First-principles data

| compound | symmetry | system | functional | remark | result | lab value |
|---|---|---|---|---|---|---|
| OsBiSe | P2_1/c | - | HSE06 | - | calculated bandgap energy 1.27 eV | - |
| B19 WIr(110) surface | - | 8.2 Å film | r²SCAN+SOC | - | work function φ 4.59 eV | - |
| Pb2CdSeTe2 | P3m1 | neutral Te vacancy (V_{Te}) (next to 3 Cd and 3 Pb), 24-atom cell | r2SCAN | - | calculated width of the largest electronic gap close to EF 0.506 eV; calculated electronic gap between occupied and empty levels 0.077 eV | - |
| Ni4Au3 | I4/mmm | (001) surface, 12.1 Å film | PBEsol | - | work function φ 5.15 eV | - |
| Au7Sb3 | P-1 | - | r2SCAN | - | average DOS within approximately ±0.4 eV of the Fermi level 0.351 states/eV per atom | - |
| MnAl6 | Cmcm | Au substitutional on Mn (Au_{Mn}), 1 in 4 | r2SCAN | - | average DOS within approximately ±0.4 eV of the Fermi level 0.313 states/eV per atom | - |
| W5Mo | C2/m | - | r2SCAN | - | a-axis length 10.02 Å; cell length b 3.172 Å; c-axis lattice parameter 6.344 Å; volumetric mass density 17.64 g/cc; average nearest-neighbor distance ⟨dNN⟩ 2.744 Å; β angle of the conventional unit cell 108.5 degrees | - |
| ZnAlPS(11-20) surface | R3m | 9.6 Å film | mTASK | - | electron affinity (EA) 3.14 eV | - |
| Ti4SiCN | Cmc2_1 | - | r2SCAN | - | formation energy -1.20 eV/atom | - |
| NaY2AgSe4 | P2/m | neutral Y vacancy (V_{Y}) (site 1 of 2), 32-atom cell | LDA | doubtful | net spin magnetic moment per cell 0.125 Bohr magnetons; largest local spin magnetic moment μ_spin 0.010 Bohr magnetons | - |
| TiMo2SiC4(11-20) surface | P3m1 | 5.0 Å film | r2SCAN | - | electron affinity (EA) 4.04 eV | - |
| Ca4PtAu | - | (001)-oriented film, about 11 Å thick (on the ordered crystal's own axes), with Eu for the outermost Ca | r2SCAN | - | average DOS within approximately ±0.2 eV of the Fermi level 0.622 states/eV per atom; degree of spin polarisation around EF 7.24 %; largest local spin magnetic moment μ_spin 6.960 Bohr magnetons | - |
| IrAl5 | I4/mcm | neutral H interstitial (H_{i}), 24-atom cell, Ir-rich | r2SCAN | - | formation enthalpy 0.12 eV | - |
| VAu8(001) surface | I4/mmm | 8.0 Å film | PBEsol | not the ground state | surface formation energy 1.34 J/m² | - |
| Ga2SeS | - | neutral Se-on-Ga antisite (next to 1 Ga, 1 S and 2 Se) in a sheet, 32-atom cell | PBEsol+D3 | doubtful | ionisation energy 5.32 eV | - |
| Al8PAs3Sb4 | C2 | neutral F interstitial (F_{i}), 32-atom cell, from the pure elements | PBEsol | - | formation enthalpy -2.81 eV | - |
| LaNi2O4 | C2/c | Sr substitutional on La (Sr_{La}), 1 in 4 | r²SCAN50 | - | calculated width of the largest electronic gap close to EF 4.096 eV; calculated electronic gap between occupied and empty levels 4.096 eV; net spin magnetic moment per cell 5 Bohr magnetons; largest local spin magnetic moment μ_spin 1.279 Bohr magnetons | - |
| Sc2In3 | P4/m | - | PBEsol | - | average DOS within approximately ±0.4 eV of the Fermi level 0.702 states/eV per atom | - |
| RbBS2 | - | (11-20)-oriented film, about 8 Å thick, with Cs for the outermost Rb | vdW-DF-C09 | - | ionisation energy 3.67 eV | - |
| dinickel silicide(10-10) surface | P-62m | 11.1 Å film | PBEsol | - | average DOS within approximately ±0.2 eV of the Fermi level 0.576 states/eV per atom | - |
| Pb2SnSTe2 | I4/mmm | - | HSE06 | - | a-axis length 6.344 Å; cell length b 6.344 Å; c-axis lattice parameter 18.80 Å; volumetric mass density 7.202 g/cc; average nearest-neighbor distance ⟨dNN⟩ 3.029 Å; Te–neighbour distance averaged over the 6 closest atoms 3.200 Å | - |
| TiFePt2(100) surface | I4/mmm | 3.8 Å film | r2SCAN | doubtful | surface formation energy 2.36 J/m² | - |
| Ca6Cu2N4SO | I4/mmm | - | r2SCAN | - | average DOS within approximately ±0.4 eV of the Fermi level 0.472 states/eV per atom; ΔE_mix vs. P4/mmm Ca3CuN2O and P4/mmm Ca3CuN2S 29.22 meV atom⁻¹ | - |
| β-As2Te3 | R-3m | S substituting for As, 1 in 14 | HSE06+D3(BJ) | - | calculated width of the largest electronic gap close to EF 0.645 eV; calculated electronic gap between occupied and empty levels 0.000 eV | undoped As2Te3 (monoclinic, C2/m): band gap = 1.0 eV (0 K) |